Simulation summary

HfZrVTe6 [P3m1], +4.5% uniaxial strain along [1-100], other dimensions held by PBE+D3(BJ) → density of states within about 0.2 eV of the Fermi energy 0.492 states/eV per atom, spin polarization near the Fermi level 42.36 %, largest local magnetic moment (spin contribution) 1.439 μB, σ (uniaxial, tension positive) 2.923 GPa
MnP-type NiSi, biaxially strained by -3% in the (010) plane by DFT-r2SCAN (remark: doubtful: the k-mesh, or the interpolation on it, may be too coarse) → density of states within about 0.2 eV of the Fermi energy 0.219 states/eV per atom
Sn2SeTe3 [P3m1] by DFT (LDA) → density of states within about 0.2 eV of the Fermi energy 0.548 states/eV per atom
ZnGeN2 [P-6m2, #187], in the ZnSiN2 lattice by optB88-vdW → density of states within about 0.2 eV of the Fermi energy 0.279 states/eV per atom, Fermi-surface average of vF 4.086 10⁵ m/s
titanium vanadium carbide TiVC2 [P4/mmm, #123] by DFT-PBE → density of states within about 0.2 eV of the Fermi energy 0.432 states/eV per atom, Fermi-surface average of vF 4.252 10⁵ m/s
ordered Ge0.75Sn0.25 [P-4m2, #115], biaxially strained by +1% in the (100) plane by DFT (LDA) → density of states within about 0.2 eV of the Fermi energy 0.061 states/eV per atom, energy difference ΔE with respect to the unstrained lattice 1.840 meV/atom, average in-plane stress (σxx + σyy)/2 (tensile > 0) 1.242 GPa
intermetallic CuAl [Pm-3m, #221], in the NiAl lattice by DFT-r2SCAN → density of states within about 0.2 eV of the Fermi energy 0.255 states/eV per atom, Fermi-surface average of vF 9.036 10⁵ m/s, Voigt–Reuss–Hill shear modulus 36.34 GPa, E_VRH 102.8 GPa, C11 205.8 GPa, C12 199.1 GPa [experiment: unstrained CuAl (body-centred orthorhombic): Young's modulus 138 GPa]
MnSbO3 [R3m, #160], biaxially strained by -2% in the (0001) plane by revTPSS (remark: doubtful) → density of states within about 0.2 eV of the Fermi energy 0.132 states/eV per atom, spin polarization near the Fermi level 99.99 %
magnesium copper oxide MgCuO2 [R-3m, #166] by DFT-PBEsol → density of states within about 0.2 eV of the Fermi energy 1.386 states/eV per atom, Fermi-surface average of vF 1.293 10⁵ m/s, largest local magnetic moment (spin contribution) 0.000 μB
strontium silver thallium oxide Sr2AgTlO4 [P4/mmm, #123] by DFT-PBEsol → density of states within about 0.2 eV of the Fermi energy 0.043 states/eV per atom
Hf4CN2 [I-4m2, #119], biaxially strained by -1.6% in the (100) plane by DFT-PBE → density of states within about 0.2 eV of the Fermi energy 0.511 states/eV per atom
niobium molybdenum sulfide NbMoS4, 2D form by DFT (LDA) → density of states within about 0.2 eV of the Fermi energy 0.488 states/eV per atom